Calculations on a substitutional Cl impurity at the As site in zinc-blende GaAs (with the pure elements as reservoirs) with r²SCAN with HSE06 band edges (remark: not checked against measurements) yield a formation energy with Fermi level in mid gap of 0.85 eV and a most stable charge with Fermi level in mid gap of 2 e.

Calculations on a single Al adatom at a B step (with a triangular microfacet), with In in every second site of its edge, of Al(111) with DFT (PBEsol) (remark: the same calculation in r2SCAN+rVV10 missed its lab check on metal adatoms; the adatom is metastable, as it's lower once it enters or rearranges the surface; the added element's arrangement is assumed) yield an adsorption energy at the step's foot, from the free atom (negative if bound) of -3.420 eV.

Calculations on La-doped polar orthorhombic Hf₀.₅Zr₀.₅O₂ (Pca2₁) with La on 6.25% of cation sites and charge-compensating vacancies on 1.56% of O sites ((111) film at 0% biaxial strain, one quasi-random Hf15Zr15La2O63 cell, uniform polarization reversal through the tetragonal structure) with r²SCAN+rVV10 (remark: this method missed its lab check; the tetragonal structure is distorted; real films switch at far lower fields) yield an intrinsic coercive field from the path's steepest slope (forward) of 18.4 MV/cm and an intrinsic coercive field from the path's steepest slope (backward) of 10.9 MV/cm.

With r²SCAN-D4//ωB97X-D3(BJ), we obtain for the gas-phase ion-pair formation e⁻ + CF3CHFCF3 → CF3CHF⁻ + CF3⁺ + e⁻ (parent molecule: 1,1,1,2,3,3,3-heptafluoropropane) (remark: not checked against measurements) a thermochemical threshold energy at 0 K of 11.43 eV.

With HSE06-D3(BJ)//r²SCAN+rVV10, we obtain for the reaction AsH2* + H* → AsH* + H2(g) (elimination from an adsorbed fragment; the group's H leaves with the other site's H) at the two atoms of one dimer (Ge-AsH2 and Ge-H) on H/Si(001)-(2×1), H-covered everywhere but the reaction site (2.36 nm² cell) (remark: not checked against measurements; its electronic state is in doubt; the path's product lies well above the lowest) a reaction energy (to the separated products) of 1.84 eV and a desorption energy of the gaseous product of 0.05 eV.

With ωB97X-D3(BJ), we obtain for gaseous SnMe(NH2)3⁺ (doublet, cation of: triamido(methyl)tin) a zero-point energy of 3.037 eV.

Calculations on CH₂OH* dissociation to HCHO* + H* on Ni-terminated δ-Ni₂Si(100) (cell axes ordered b < a < c) with harmonic transition-state theory on RPBE//rev-vdW-DF2 yield a log10 of the forward rate constant in s⁻¹ (200 °C) of 6.9, a log10 of the forward rate constant in s⁻¹ (300 °C) of 8.0, a log10 of the forward rate constant in s⁻¹ (400 °C) of 8.8 and a log10 of the backward rate constant in s⁻¹ (300 °C, per site at unit coverages) of 6.1.

Calculations on oxygen vacancy in amorphous mixed Ga–Zn oxide, metal ratio Ga:Zn = 1:2 (156-atom sample no. 6) with HISS (remark: a learned potential made the glass; not checked against measurements) yield a long-range migration barrier from the deepest site (charge +2) of 1.18 eV.

Calculations on wurtzite AlN with Li on 12.5% of the cation sites and P on 12.5% of the cation sites (stress-free, one quasi-random Al36Li6P6N48 cell) with r²SCAN+rVV10 yield a mean Bader charge of Al of 2.50 e, a mean Bader charge of P of 3.47 e, a mean Bader charge of Li of 0.87 e and a mean Bader charge of N of -2.42 e.

Calculations on the reaction CH3* + H* → CH4(g) (recombinative desorption) at two bonded surface atoms (Si-CH3 and C-H) on 4H-SiC(112̄0) with all other sites capped by H (1.07 nm² cell) with RPBE//r²SCAN+rVV10 (remark: r2SCAN+rVV10 missed its lab check on barriers) yield an activation barrier of 3.31 eV and a reverse barrier (from the adsorbed products) of 1.20 eV.

With DFT (PBEsol), we obtain for the Zr–vacancy pair moving on the Ga sublattice in wurtzite GaN [P6₃mc, no. 186] (path: the lowest for long-range travel, charge -2) (remark: a rival form or path lies close; not checked against measurements) a migration volume (positive if pressure raises the barrier) of 3.5 Å³, a slope of the migration barrier with tensile biaxial strain in the (001) plane of 61 meV/%, a slope of the migration barrier with tensile strain under uniaxial stress along [100] (minimum over orientations) of 12 meV/% and a slope of the migration barrier with tensile strain under uniaxial stress along [100] (maximum over orientations) of 29 meV/%.

With PBEsol on rescaled r²SCAN geometries, we obtain for a freestanding [100]-oriented nanowire, 1.17 nm in diameter, of RuAl [Pm3̄m, no. 221] (24 atoms per repeat, as Al12Ru12) (remark: not checked against measurements) an excess energy over the bulk crystal (0 K) of 0.803 eV/atom and an excess energy per nominal surface area (0 K) of 2.84 J/m².

Calculations on a Zn atom (neighbours O at 1.91, 1.96, 2.00 and 2.29 Å; nearest metal Zn at 2.97 Å; 1.93 Å from the defect) at an O vacancy (charge +2; the missing O was bonded to 1 Ga and 2 Zn; nearest metals Zn at 1.9 Å, Zn at 2.0 Å, Ga at 2.2 Å, Zn at 3.3 Å and Ga at 3.5 Å) in amorphous InGaZnO4 of low density (5.24 g/cm³) with HSE06 ΔSCF on r²SCAN geometries (remark: not checked against measurements; a learned potential made the glass; without the cell's charged background, about 0.2 eV higher per unit of positive charge) yield a core-level Zn 2p binding-energy shift (relative to its element's mean in the defect-free film) of 0.54 eV.

With r²SCAN+rVV10, we obtain for Pb-doped polar orthorhombic ZrO₂ (Pca2₁) with Pb on 3.12% of cation sites and charge-compensating vacancies on 1.56% of O sites (stress-free, one quasi-random Zr31PbO63 cell, single domain, axis 1 the long one and 3 along the polarization as counted from fluorite) (remark: not checked against measurements) a piezoelectric constant e33 of -1.55 C/m², a piezoelectric constant e31 of -1.68 C/m², a piezoelectric constant e32 of -2.04 C/m², a piezoelectric constant e15 of -0.25 C/m² and a piezoelectric constant e24 of 0.70 C/m².

With rev-vdW-DF2, we obtain for an ordered monolayer of the carboxylic acid C7H6O2 (R-COOH → RCOO* + ½ H2, R = phenyl) on clean Cu(100) (remark: not checked against measurements; a small difference, which magnifies errors) a reaction energy per added molecule (on going from 3.94 to 4.51 per nm², negative if favourable) of -1.3 eV and a reaction energy per added molecule (on going from 4.51 to 5.26 per nm², negative if favourable) of -1.1 eV.

With r2SCAN meta-GGA, we obtain for an O atom (neighbours Ga at 1.84 Å (which has 3 O), Ga at 1.85 Å (4 O), Zn at 1.99 Å (4 O), Zn at 2.47 Å (5 O); 2.96 Å from the defect) at an O vacancy (charge +1; the missing O was bonded to 2 Ga and 1 Zn; nearest metals Ga at 1.6 Å, Ga at 1.9 Å, Zn at 2.2 Å, Zn at 3.0 Å and Zn at 3.4 Å) in amorphous gallium zinc oxide with an atomic Ga:Zn ratio of 1:5 (remark: not checked against measurements; a learned potential made the glass; the structure isn't a minimum in HSE06; this form is never the stable one in HSE06) an isotropic ¹⁷O hyperfine coupling of -26.7 MHz, a principal ¹⁷O hyperfine value (smallest in size) of -16.2 MHz, a principal ¹⁷O hyperfine value (middle in size) of -16.3 MHz and a principal ¹⁷O hyperfine value (largest in size) of -47.5 MHz.

Calculations on wurtzite GaN co-doped with Ca (8.33% of cation sites) and Si (8.33% of cation sites) ((0001) film at -2% biaxial strain, one quasi-random Ga40Ca4Si4N48 cell, single domain) with r²SCAN+rVV10 (remark: this method missed its lab check) yield a piezoelectric constant d33,f of a clamped film (along its normal) of 1.25 pm/V.

With r²SCAN+rVV10, we obtain for GeH₄ adsorbed on bare rutile-phase SnO₂(110) (coverage 0.78 per nm², reacted: split into GeH3 (on O) and H (on O), 1 Ge-H bond opened) (remark: not checked against measurements; electrons probably enter the slab's conduction band, so it's sensitive to the cell and method; depends on the slab's thickness; other products may be lower) a reactive adsorption energy from the gas (negative if exothermic) of -2.38 eV.

With CCSD(T)//ωB97X-D3(BJ), we obtain for the gas-phase DEA pathway of GaF₂(OH) with GaF₂⁻ as the ionic fragment and OH as the neutral fragment (remark: not checked against measurements) a thermochemical threshold energy at 0 K of 1.45 eV.

With harmonic transition-state theory on r²SCAN+rVV10//rev-vdW-DF2, we obtain for the reaction CH3NH* → CH2NH* + H* on Mo/N-terminated β-Mo2N(001) (remark: the same calculation in rev-vdW-DF2 missed its lab check on barriers) a log10 of the forward rate constant in s⁻¹ (200 °C) of 6.1, a log10 of the forward rate constant in s⁻¹ (300 °C) of 7.1, a log10 of the forward rate constant in s⁻¹ (400 °C) of 7.9 and a log10 of the backward rate constant in s⁻¹ (300 °C, per site at unit coverages) of 2.5.

Calculations on the vapor-phase conversion of MoO₂I₂ and Al(CH₃)₂Cl into MoO₂ClI and Al(CH₃)₂I by exchange of ligands with PBE0-D3(BJ)//ωB97X-D3(BJ) (remark: not checked against measurements) yield a reaction enthalpy at 298 K of 13.0 kJ/mol.

Calculations on gaseous ZrMeCl (name: chloro(methyl)zirconium) with r²SCAN-D4//ωB97X-D3(BJ) (remark: not checked against measurements) yield an anion vertical detachment energy of 0.98 eV.

Calculations on TS1 for Sc-O cleavage of Sc(OH)₂(H₂O)-OSc(OH)₂(H₂O) (Sc₂O₃ cluster model) by aqueous F⁻ (3 further explicit waters, etchant at 1 mol/L, a path on which the metal first binds the new group; at this point: Sc-F forms) with ωB97M-V/SMD//B3LYP-D4 yield a Sc-O Wiberg bond order (bond to the leaving group) of 0.46, an intrinsic atomic orbital charge on the central Sc of 1.38 e, an intrinsic atomic orbital charge on the leaving O of -0.84 e and a Sc-F Wiberg bond order (forming bond) of 0.08.

Calculations on the reaction CH3C(CH3)N* → CH3C(CH2)N* + H* on Al-terminated θ-CuAl2(001) with harmonic transition-state theory on optB88-vdW//rev-vdW-DF2 (remark: the same calculation in rev-vdW-DF2 missed its lab check on barriers) yield a log10 of the forward rate constant in s⁻¹ (200 °C) of 4.5, a log10 of the forward rate constant in s⁻¹ (300 °C) of 6.1, a log10 of the forward rate constant in s⁻¹ (400 °C) of 7.2 and a log10 of the backward rate constant in s⁻¹ (300 °C, per site at unit coverages) of 6.2.

Calculations on an O atom (bonded to 3 In; 3.88 Å from the defect) at interstitial H (charge -1; as H on metal; nearest metals In at 1.9 Å, In at 1.9 Å, In at 2.4 Å, Zn at 2.7 Å and In at 3.0 Å) in amorphous In-Ga-Zn oxide (In:Ga:Zn = 10:1:1) with LAK on r²SCAN geometries (remark: such values missed their lab check; a learned potential made the glass; usually not the lowest form at this charge) yield a quadrupole coupling C_Q of ¹⁷O of 5.62 MHz.

With optB88-vdW//r²SCAN+rVV10, we obtain for the reaction Hf(OtBu)4 → C16H35HfO4* + H* (by C-H scission; Hf(OtBu)4 = tetrakis(tert-butoxo)hafnium) at a full inhibitor layer of aniline (bound by aniline → C6H6N* + ½ H2; 1.9 per nm²) on clean Ru(0001) (1.57 nm² cell) (remark: not checked against measurements) a transition-state energy (relative to the separated reactants) of -0.18 eV, an activation barrier (from the adsorbed state) of 1.26 eV, a shift of the transition-state energy by the inhibitor (inhibited less uninhibited surface, each at its best site) of 1.53 eV and a reaction energy (from the separated reactants to the adsorbed products) of -0.68 eV.

Calculations on Mo(111) with one Mo atom 2.5 Å below the surface replaced by Br with r²SCAN+rVV10 on rescaled rev-vdW-DF2 geometries (remark: the same calculation in rev-vdW-DF2 missed its lab check on pure metals) yield a substitution energy (Br taken from gaseous HBr minus ½ H2, Mo returned to solid Mo) of 4.57 eV and a segregation energy (from the like site 5.2 Å deep, negative if this site is favored) of 0.27 eV.

With scalar-relativistic r²SCAN, we obtain for an isolated pair of neutral Na and Ba atoms (lowest electronic state found, the interaction energy over the bare nuclei's repulsion) (remark: not checked against measurements) a screening function (1.8 Å apart) of 0.00166, a screening function (2 Å apart) of 0.00100, a screening function (2.2 Å apart) of 0.000624, a screening function (2.4 Å apart) of 0.000391, a screening function (2.6 Å apart) of 0.000235 and a screening function (2.8 Å apart) of 0.000126.

Calculations on Cl2 adsorbed on TiN(111), with a full layer of NH in the places of the next N (coverage 1.08 per nm², reacted: split into 2 × Cl (on Ti), 1 Cl-Cl bond opened) with r²SCAN+rVV10 (remark: an idealized termination) yield a net Bader charge on the adsorbate's original atoms of -1.35 e and a work function change on adsorption of 2.32 eV.

Calculations on the transition state for MoF₆ + C₆H₅OH → Mo(OC₆H₅)F₅ + HF in the gas phase (singlet path; second reactant: a molecular model of a phenolic hydroxyl; surface modeled: an oxidised carbon mask, or a resist) with ωB97X-D3(BJ) yield a Mo-F distance (breaking bond) of 2.23 Å, a Mo-F Mayer bond order (breaking bond) of 0.47, a H-O distance (breaking bond) of 1.28 Å, a H-O Mayer bond order (breaking bond) of 0.34, a Mo-O distance (forming bond) of 2.06 Å and a Mo-O Mayer bond order (forming bond) of 0.71.

With r2SCAN meta-GGA, we obtain for vacancy-compensated Si-doped zinc-blende AlN (Si on 6.25% and vacancies on 2.08% of cation sites) (stress-free, one quasi-random Al44Si3N48 cell) (remark: not checked against measurements) an energy relative to the wurtzite phase of 51.8 meV per formula unit.

Calculations on MoCl5 adsorbed on a full inhibitor layer of (dimethylamino)trimethylsilane (bound by SiMe3(NMe2) + H* → SiC3H9* + C2H7N; 3.0 per nm²), less one molecule per cell, on hydroxylated m-ZrO₂(1̄11) slab carrying 4.5 bridging OH per nm² (1.33 nm² cell) with HSE06-D3(BJ)//r²SCAN+rVV10 (remark: not checked against measurements; includes a rearrangement of the surface) yield a molecular adsorption energy (negative if bound) of -2.33 eV.